{"formula": "NaCaSbTe3", "sg": "Imm2", "xc": "r2SCAN+rVV10", "net magnetization [μB per atom]": 0.0}
{"formula": "Ir3SrGe3", "sg": "I4/mmm", "xc": "r2SCAN meta-GGA", "volume per atom [A^3/atom]": 20}
{"formula": "NaZr2N3", "sg": "Immm", "xc": "r2SCAN meta-GGA", "electronic contribution to the dielectric constant from r2SCAN": 8.80}
{"formula": "Sn6In4Zn2Ba7Br2", "sg": "R-3m", "xc": "r2SCAN+rVV10", "volume per atom [A^3/atom]": 34}
{"formula": "CrMnSi2", "sg": "P21", "xc": "BEEF-vdW", "maximum atomic magnetic moment μ_max [Bohr magnetons]": 1.42, "magnetization [T]": 0.57, "magnitude of the spin polarization at the Fermi level [%]": 11, "lowest energy among non-FM spin configurations, referenced to FM [meV per magnetic atom]": 13}
{"formula": "YAl4N5", "sg": "P63mc", "case": "(10-10) surface", "xc": "r2SCAN meta-GGA", "surface energy σ [J/m²]": 1.9}
{"formula": "AlCaGeN3", "sg": "Cc", "xc": "r2SCAN meta-GGA", "elastic shear modulus [GPa]": 85, "modulus of elasticity [GPa]": 217}
{"formula": "HfMgSm2O6", "sg": "P21/c", "case": "(111) surface, against: GaAs", "xc": "HSE06, as a correction to r2SCAN", "remark": "4f levels left out", "IP_HSE06 [eV]": 7.61, "HSE06 electron affinity [eV]": 1.39}